{"compound": "β-Si3N4(10-10) surface with 4.5 NH2 groups and 4.5 NH groups per nm²", "system": "etch step (*N)2SiF2 + HF(g) + HF(g) → (*N)SiF3 + *NH + HF(g) (HF breaking the Si-N back bond, with a second HF as the proton's relay; once the site has reacted with 1 HF), 1.32 nm² slab model", "method": "HSE06-D3(BJ)//r²SCAN+rVV10 with a ωB97M-V cluster correction", "remark": "not checked against measurements; a proton is already shared or passed in the adsorbed state", "E(slab with both reactants co-adsorbed) − E(slab) − ΣE(isolated molecules) [eV]": -1.68}
{"compound": "hydroxylated α-cristobalite SiO2(101) with 4.9 single silanols per nm²", "system": "etch step (*O)SiF3 + HF(g) + HF(g) → *OH + HF(g) + SiF4(g) (HF breaking the last Si-O back bond, with a second HF as the proton's relay; once the site has reacted with 2 HF), A = 1.63 nm² per surface cell", "method": "rev-vdW-DF2//r²SCAN+rVV10", "remark": "not checked against measurements", "initial-state coadsorption energy E_coads for both molecules (negative values indicate binding) [eV]": -1.26, "E_rxn, isolated reactants to isolated products [eV]": -0.15, "overall reaction energy at the most favorable site found, separated reactants to separated products [eV]": -0.22, "reaction energy with products still adsorbed, relative to the separated reactants [eV]": -0.94, "total desorption energy of both gaseous products [eV]": 0.79}
{"compound": "SH,H-co-terminated Ge(100)-(2×1), one SH and one H per dimer, with same-side placement of every SH in the row", "system": "etch step (*Ge)2(*GeH)Ge(SH) + HF(g) + H2O(g) → (*Ge)(*GeH)GeF(SH) + *GeH + H2O(g) (HF breaking the Ge-Ge back bond, with H2O as the proton's relay), site atom Ge initially bonded to S (2.26 Å) and three Ge (2.45, 2.46, 2.50 Å), 1.28 nm² supercell", "method": "r²SCAN+rVV10", "remark": "not checked against measurements", "initial-state coadsorption energy E_coads for both molecules (negative values indicate binding) [eV]": -1.11, "E_rxn, isolated reactants to isolated products [eV]": 0.37, "overall reaction energy at the most favorable site found, separated reactants to separated products [eV]": 0.13, "reaction energy with products still adsorbed, relative to the separated reactants [eV]": -0.14}